Computed values

Calculations on FeMnGe [Pnma, orthorhombic] with r2SCAN + spin-orbit coupling yield an orbital moments (spins along c, Mn) of 0.020 μB, an orbital moments (spins along c, Fe) of 0.062 μB, an orbital moments (spins along a, Mn) of 0.021 μB and an orbital moments (spins along a, Fe) of 0.052 μB.

Calculations on Fe2TaHf [P4/mmm, tetragonal] with r2SCAN + spin-orbit coupling yield an orbital moments (spins along b, Fe) of 0.025 μB and an orbital moments (spins along c, Fe) of 0.019 μB.

With r2SCAN + spin-orbit coupling, we obtain for CoCrSe4 [P2/m] an orbital moments (spins along b, Co) of 0.027 μB, an orbital moments (spins along b, Cr) of -0.011 μB, an orbital moments (spins along [1 0 0.21], Co) of 0.024 μB and an orbital moments (spins along [1 0 0.21], Cr) of -0.012 μB.

With r2SCAN + spin-orbit coupling, we obtain for CoY2Ge2 [C2/m, monoclinic] an orbital moments (spins along [1 0 −0.84], Co) of 0.076 μB.

With r2SCAN + spin-orbit coupling, we obtain for VFeNi6 [P4/mmm] an orbital moments (spins along c, Fe) of 0.057 μB and an orbital moments (spins along a, Fe) of 0.055 μB.

With r2SCAN + spin-orbit coupling, we obtain for Hf3Mn4P4 [Immm] an orbital moments (spins along a, Mn) of 0.040 μB and an orbital moments (spins along b, Mn) of 0.053 μB.

Calculations on FeMn3 [Pmm2, orthorhombic] with r2SCAN + spin-orbit coupling yield an orbital moments (spins along a, Fe) of 0.046 μB and an orbital moments (spins along b, Fe) of 0.045 μB.

Calculations on Au6MnHf [C2/m, monoclinic] with r2SCAN + spin-orbit coupling yield an orbital moments (spins along [−0.27 0 1], Hf) of 0.004 μB, an orbital moments (spins along [−0.27 0 1], Mn) of 0.004 μB, an orbital moments (spins along [1 0 0.72], Hf) of -0.001 μB and an orbital moments (spins along [1 0 0.72], Mn) of -0.005 μB.

With r2SCAN + spin-orbit coupling, we obtain for Ir5FeW4 [P4/mmm, tetragonal] an orbital moments (spins along c, Fe) of 0.081 μB.

Calculations on CoRu4Ga5 [P4/mmm] with r2SCAN + spin-orbit coupling yield an orbital moments (spins along a, Co) of 0.048 μB.

With r2SCAN + spin-orbit coupling, we obtain for Al3MnLa3Ge2 [P-62m, hexagonal] an orbital moments (spins along c, La) of -0.006 μB, an orbital moments (spins along c, Mn) of -0.011 μB and an orbital moments (spins along a, Mn) of 0.004 μB.

Calculations on Al3Pt12Mo [P4/mmm, tetragonal] with r2SCAN + spin-orbit coupling yield an orbital moments (spins along c, Mo) of 0.034 μB and an orbital moments (spins along a, Mo) of 0.022 μB.

With r2SCAN + spin-orbit coupling, we obtain for Ga8MnSc2 [P4/mmm, tetragonal] an orbital moments (spins along c, Sc) of -0.003 μB, an orbital moments (spins along c, Mn) of 0.007 μB, an orbital moments (spins along a, Sc) of -0.002 μB and an orbital moments (spins along a, Mn) of 0.020 μB.

Calculations on In5CrY [P4/mmm, tetragonal] with r2SCAN + spin-orbit coupling yield an orbital moments (spins along c, Y) of -0.005 μB and an orbital moments (spins along a, Y) of -0.005 μB.

Calculations on CoLaN [P4_2/mmc, tetragonal] with r2SCAN + spin-orbit coupling yield an orbital moments (spins along c, La) of -0.017 μB and an orbital moments (spins along a, La) of -0.011 μB.

With r2SCAN + spin-orbit coupling, we obtain for MnLi4SbO6 [C2, monoclinic] an orbital moments (spins along [0.93 0.30 1], Mn) of -0.015 μB and an orbital moments (spins along [−0.66 1 −0.75], Mn) of -0.015 μB.

Calculations on AlCoFe2 [P4mm, tetragonal] with r2SCAN + spin-orbit coupling yield an orbital moments (spins along [110], Co) of 0.065 μB.

With r2SCAN + spin-orbit coupling, we obtain for VPdS2 [R-3m, rhombohedral] an orbital moments (spins along [0.50 1 −0.32], Pd) of 0.003 μB and an orbital moments (spins along [0.50 1 −0.32], V) of -0.017 μB.

With r2SCAN + spin-orbit coupling, we obtain for PtRh2Co2 [C2/m, monoclinic] an orbital moments (spins along [1 0 0.06], Co) of 0.088 μB, an orbital moments (spins along [1 0 0.06], Rh) of 0.064 μB, an orbital moments (spins along [1 0 0.06], Pt) of 0.042 μB, an orbital moments (spins along b, Co) of 0.088 μB, an orbital moments (spins along b, Rh) of 0.054 μB and an orbital moments (spins along b, Pt) of 0.087 μB.

Calculations on Zn4Cr [I4/m, tetragonal] with r2SCAN + spin-orbit coupling yield an orbital moments (spins along c, Cr) of -0.014 μB and an orbital moments (spins along a, Cr) of -0.015 μB.

With r2SCAN + spin-orbit coupling, we obtain for InFe2La [Pmma, orthorhombic] an orbital moments (spins along c, La) of -0.023 μB, an orbital moments (spins along c, In) of 0.002 μB, an orbital moments (spins along a, La) of -0.015 μB and an orbital moments (spins along a, In) of -0.004 μB.

With r2SCAN + spin-orbit coupling, we obtain for MnCrP2 [P2_1/m, monoclinic] an orbital moments (spins along b, Cr) of -0.011 μB, an orbital moments (spins along b, Mn) of 0.012 μB, an orbital moments (spins along [1 0 0.12], Cr) of -0.013 μB and an orbital moments (spins along [1 0 0.12], Mn) of 0.008 μB.

With r2SCAN + spin-orbit coupling, we obtain for RhNiCoCr [Pmmm, orthorhombic] an orbital moments (spins along a, Cr) of -0.009 μB, an orbital moments (spins along a, Rh) of 0.049 μB and an orbital moments (spins along c, Cr) of 0.006 μB.

Calculations on MnLiCsTe2 [I-4m2, tetragonal] with r2SCAN + spin-orbit coupling yield an orbital moments (spins along c, Mn) of 0.037 μB and an orbital moments (spins along [1 −1 0], Mn) of 0.029 μB.